DFT results

According to optB88-vdW//r²SCAN+rVV10, the reaction HfCp(NMe2)3 → C11H22HfN3* + H* (by C-H scission; HfCp(NMe2)3 = (cyclopentadienyl)tris(dimethylamido)hafnium) at a full inhibitor layer of isopropanol (bound by iPrOH → C3H7O* + ½ H2; 4.0 per nm²), less one molecule per cell, on bare W(110) (1.48 nm² cell) (remark: not checked against measurements; a structure isn't fully relaxed) has a reaction energy (from the separated reactants to the adsorbed products) of -0.26 eV. At the RPBE//rev-vdW-DF2 level, the reaction HI* → H* + I* on Ru(0001) precovered with 5.9 I per nm² (1.02 nm² cell) (remark: not checked against measurements) shows a reaction energy (each species adsorbed separately) of -1.03 eV.